First-principles data

formula  symmetry  functional  energy of formation [eV/atom]  observed
CaMn2P2  #164  r2SCAN+rVV10  -0.98  -
KBaCeTaO6  #216  r2SCAN+rVV10  -3.25  -
Li2CeN2  #164  DFT (r2SCAN)  -1.12  -
CuZnAs  #216  hybrid DFT (HSE06)  -0.12  -
Pb2ScF7  #71  DFT (r2SCAN)  -3.16  -
CsNaLi3Cl5  #6  DFT (PBEsol)  -1.88  -
K2LiCoF6  #164  r2SCAN+U  -2.76  -
Mg2ZnF6  #136  DFT (r2SCAN)  -3.42  -
Nd2TiO2Se3  C2221  r2SCANh  -2.65  -
Li2Hg2S3  #119  hybrid DFT (HSE06)  -0.71  -
Cs7AuC58  #10  DFT (r2SCAN)  -0.06  -
LiGeBr3  #1  DFT (r2SCAN)  -1.02  -
TiGeSi  #63  DFT (r2SCAN)  -0.47  -
BaB2C4  #40  DFT (r2SCAN)  -0.30  -
K3PdC2  Pmmm  DFT (PBEsol)  0.18  -
Li2Al5H  I4mm  DFT (r2SCAN)  -0.09  -
MoO3·H2O  #5  DFT (PBEsol)  -1.58  H2MoO4 (P-1): formation enthalpy = -256.9 kcal/mol (298 K, white form)
Ba2As2O7  C2  DFT (r2SCAN)  -2.20  -
NaCuH3  Pm-3m  DFT (PBEsol)  -0.08  -
Li4P2O7  #2  DFT (r2SCAN)  -2.54  -
KNa3Mg4(BO3)4  #146  DFT (r2SCAN)  -2.60  -
Ag2Cd5In4Se12  #82  r2SCAN+rVV10  -0.64  -
CaPbBr4  #43  optB86b-vdW  -1.49  -
RbSbP2Se6  #4  DFT (r2SCAN)  -0.46  -